MgSn [Amm2, #38] by r²SCAN => formation energy per atom -0.02 eV atom⁻¹
Ti4Mo2Si5 [Ibam, #72] by r²SCAN => R at λ = 450 nm 49 %, R at λ = 550 nm 50 %, R at λ = 633 nm 49 %, R at λ = 650 nm 49 %
BaIrIn3 [Pm-3m, #221] by r²SCAN => calculated band gap 0.00 eV
K3Ni2Cl7 [I4/mmm, #139] by r²SCAN+U => conduction-band density-of-states effective mass 4.7 m_e, effective density of states in the conduction band at 300 K 2.5e+20 per cm³, energy distance to the next-lowest conduction band with the same spin orientation 0.00 eV, hole mass 5.1 m_e, m*_DOS,h 8.3 m_e, effective density of states for holes at T = 300 K 5.9e+20 per cm³
MnRhSe2 [Pmm2, #25] by r²SCAN with spin–orbit coupling => MCA constant 0.92 MJ/m³, E_MAE 0.47 meV per magnetic atom
V7Ru [Im-3m, #229] by r²SCAN => formation energy per atom -0.18 eV atom⁻¹
LaGaSnGe [Pmmm, #47] by r²SCAN => unscreened Drude plasma energy 6.34 eV, smallest principal Drude plasma energy ħω_p 5.57 eV, lowest plasmon excitation energy 14.07 eV, −ε′/ε″ (633 nm) 0.92, solar absorptance at zero transmittance 25 %, daylight transmittance of a 10 nm film 20 %
Ca3Mg2Al [P4/mmm, #123] by r²SCAN => Drude plasma frequency 4.79 eV, root mean square (RMS) electron velocity on the Fermi surface 6.42 ×10⁵ m/s, bulk resistivity × electron mean free path 14.6 ×10⁻¹⁶ Ω m², minimum plasma frequency 4.59 eV, maximum Drude plasma frequency 4.89 eV, ρ0λ along the best axis 13.8 ×10⁻¹⁶ Ω m²
CdH2SBr2 [Cmc21, #36] by r²SCAN+rVV10 => formation energy per atom -0.57 eV atom⁻¹
NaAg2Cl5 [Cmcm, #63] by r²SCAN+rVV10 => average volume per atom 25.1 Å3/atom
HfPdPtAl [F-43m, #216] by r²SCAN => electron occupation of the 5d subshell per hafnium atom 2.9, occupied Hf 5d band centre relative to EF -3.57 eV, electron occupation of the 4d subshell per palladium atom 9.3, occupied Pd 4d band centre relative to EF -3.87 eV, electron occupation of the 5d subshell per platinum atom 8.9, occupied Pt 5d band centre relative to EF -4.28 eV
SrPd3 [R-3m] by r²SCAN => electron occupation of the 4d subshell per palladium atom 9.5, occupied Pd 4d band centre relative to EF -2.42 eV
Ag2PHSe4 [P1, #1] by r²SCAN => energy separation ΔE to the next valence band 0.46 eV
Rb2Ge2O3 [I213] by r²SCAN with spin–orbit coupling => SOC-induced valence-band spin splitting 0.00 meV, conduction-electron spin splitting 59 meV, conduction-band spin-splitting coefficient α 0.50 eV Å
Mn2GaV2Se8 [Imm2, #44] by r²SCAN => average volume per atom 22.0 Å3/atom
AgCuIn2Te4 [I-4] by r²SCAN+rVV10 => in-plane (ab) hole effective mass 0.53 m_e, effective mass of holes in the c direction 0.54 m_e